{"formula": "Al(N(CH3)2)(C2H5)2 adsorbed at the (110) face of Al3Ta with Al termination", "xc": "rev-vdW-DF2", "remark": "some starts fell apart, so it may be short-lived", "nearest-neighbor distance from adsorbate Al to surface Al [Å]": 2.62, "shortest Al-Ta distance (adsorbate Al, surface Ta) [Å]": 2.92, "shortest C-Al distance (adsorbate C, surface Al) [Å]": 2.27, "shortest N-Al distance (adsorbate N, surface Al) [Å]": 2.00, "maximum Al–C bond distance in the adsorbate [Å]": 2.20, "largest C-C bond length inside the adsorbate [Å]": 1.54}
{"formula": "AlH2(acac) adsorbed on Al/Sc-terminated Al3Sc(111)", "case": "acac: acetylacetonate", "xc": "rev-vdW-DF2", "nearest-neighbor distance from adsorbate Al to surface Al [Å]": 3.11, "shortest Al-Sc distance (adsorbate Al, surface Sc) [Å]": 3.32, "shortest O-Al distance (adsorbate O, surface Al) [Å]": 1.91, "shortest C-Al distance (adsorbate C, surface Al) [Å]": 2.42, "shortest C-Sc distance (adsorbate C, surface Sc) [Å]": 2.62, "shortest H-Sc distance (adsorbate H, surface Sc) [Å]": 2.05}
{"formula": "surface-bound AlH3I on aluminum-terminated Al3Ti(110)", "xc": "rev-vdW-DF2", "remark": "some starts fell apart, so it may be short-lived", "nearest-neighbor distance from adsorbate Al to surface Al [Å]": 2.57, "shortest Al-Ti distance (adsorbate Al, surface Ti) [Å]": 2.69, "shortest H-Al distance (adsorbate H, surface Al) [Å]": 1.79, "shortest H-Ti distance (adsorbate H, surface Ti) [Å]": 1.86, "maximum Al–H bond distance in the adsorbate [Å]": 1.95, "Al–I bond distance in the adsorbate [Å]": 2.57}
{"formula": "Al(C2H5)Cl2 adsorbed on Al-terminated θ-CuAl2(001)", "xc": "rev-vdW-DF2", "nearest-neighbor distance from adsorbate Al to surface Al [Å]": 2.61, "shortest Cl-Al distance (adsorbate Cl, surface Al) [Å]": 2.42, "Al–C bond distance in the adsorbate [Å]": 1.97, "C–C bond length in the adsorbate [Å]": 1.54, "maximum Al–Cl bond distance in the adsorbate [Å]": 2.30}